{"formula": "RuAl", "sg": "Pm-3m", "case": "Co on Ru's site, rich limits set by the pure elements or spontaneous vacancies, ignoring other compounds", "xc": "RPBE on r2SCAN geometries", "remark": "not checked against measurements", "defect formation energy of dissolved Co, Ru-rich chemical potentials, bulk Co reference [eV]": 0.17, "defect formation energy of dissolved Co, Al-rich chemical potentials, bulk Co reference [eV]": -1.09}
{"formula": "free-standing (112̄0)-cut membrane of corundum-structured Al₂O₃ (R3̄c) comprising 3 cationic layers", "case": "Miller indices referred to a 4.8 × 4.8 × 13.0 Å cell, clean surface", "xc": "r2SCAN+rVV10", "remark": "not checked against measurements; it may have no barrier to the lower form; only metastable; the k-mesh can miss a band edge", "two-surface average ionization energy (IE) [eV]": 7.23, "E_vac − E_CBM averaged over both faces [eV]": 3.32, "calculated E_gap (counting any surface states) [eV]": 3.91}
{"formula": "clean silicon (001) surface with a 2×1 reconstruction", "case": "reaction C2H2(g) → C2H2* (addition to dangling bonds; one C atom bonds to each site) at the two atoms of one dimer (bare Ge and bare Ge), 2.36 nm² surface cell", "xc": "HSE06-D3(BJ)//r2SCAN+rVV10", "remark": "r2SCAN+rVV10 missed its lab check on barriers", "activation energy from the adsorbed state [eV]": 0.32, "transition-state energy relative to the separated reactants [eV]": -0.34, "reverse activation energy [eV]": 1.70}
{"formula": "dimerized Si(100)-(2×1) surface saturated with one H atom per dimer atom", "case": "reaction Si-H* + Si2H6 → Si-SiH3* + SiH4, 1.18 nm² supercell", "xc": "ωB97M-V//r2SCAN+rVV10", "remark": "r2SCAN+rVV10 missed its lab check on barriers", "activation barrier from the adsorbed state [eV]": 2.63, "transition-state energy relative to the separated reactants [eV]": 2.14}